DFT results

compound; space group; case; theory; result
N8 Nb3 Ta3 V2; No. 156; -3% uniaxial strain along [11-20]; PBEsol; "density of electronic states g(E) within roughly 0.4 eV on either side of the Fermi level 0.122 states/eV per atom; E(ε) − E(0) 17.20 meV atom⁻¹; uniaxial stress σ (positive in tension) -18.65 GPa"
Hf1 Si4 Ta3; No. 51; -; SCAN; density of electronic states g(E) within roughly 0.4 eV on either side of the Fermi level 0.368 states/eV per atom